DFT results

LAK predicts that BaPbCo$_2$O$_6$ in P$\bar{6}$m2 (ferromagnetically ordered) has a magnetic moment per atom of 0.20 μB per atom. GGA-PBEsol gives K$_2$MnCl$_4$Br$_2$ in I4/mmm (uniaxially strained by +2.4% along [001]) a magnetic moment per atom of 0.33 μB per atom. GGA-PBEsol predicts that Co$_3$Ni$_4$ in I4/mmm has a magnetic moment per atom of 1.03 μB per atom. DFT-LDA gives Cs$_2$IrBr$_5$ in P4/mmm a magnetic moment per atom of 0.00 μB per atom. r2SCAN+rVV10 predicts that Ir$_2$CoPdSi$_2$ in P3m1 ((0001)-plane biaxial strain: -1%) has a magnetic moment per atom of 0.18 μB per atom. r²SCAN gives CoPb$_2$ in C2/m a magnetic moment per atom of 0.46 μB per atom. GGA-PBEsol gives CoFe in Cmme a magnetic moment per atom of 2.10 μB per atom. Measurements on CoFe (CsCl type (B2), Pm-3m) find a saturation moment per atom of 2.35 μB (atomically ordered). HSE gives InMgTiCl$_6$ in P312 a magnetic moment per atom of 0.11 μB per atom.